Formula  Symmetry  System  Method  Result
ordered PbS$_{0.5}$Te$_{0.5}$  Fddd, No. 70  I41/amd order  HSE06  lattice constant a 6.297 Å; lattice constant c 12.43 Å; density 7.739 g/cm³; mean distance to the nearest neighbour 2.973 Å
La$_2$V$_2$Si$_3$  C2/m, No. 12  -  PET-OMat-S (machine-learned potential)  lowest optical phonon at the zone centre (negative if imaginary) 71.30 cm⁻¹
NaCa2Ga4  Immm  -  PBEsol  volume 23.0 Å³/atom
CdPb$_3$Zn$_4$Se$_8$  P3m1, No. 156  -  CAM-B3LYP+SOC  calculated band gap 2.50 eV
NaAlAsH  P6$_3$mc, No. 186  -  LDA  lowest optical phonon at the zone centre (negative if imaginary) 62.79 cm⁻¹
ordered NaIn$_{0.5}$Ga$_{0.5}$Te$_2$  Pmm2, No. 25  -  LDA  calculated band gap 0.23 eV
VFeCoAg  Pmmm, No. 47  -  PET-OMat-S (machine-learned potential)  shear modulus (Hill average) 80.80 GPa; Young's modulus (Hill average) 202.9 GPa; Poisson's ratio (Hill average) 0.256; longitudinal speed of sound in a polycrystal 5.320 km/s; transverse speed of sound in a polycrystal 3.047 km/s; elastic Debye temperature 428.1 K
K4Ta3NbO12  Im-3m  +1% biaxial strain in the (111) plane  r2SCAN-L  energy relative to the unstrained cell 2.517 meV/atom; mean in-plane stress, positive in tension 3.534 GPa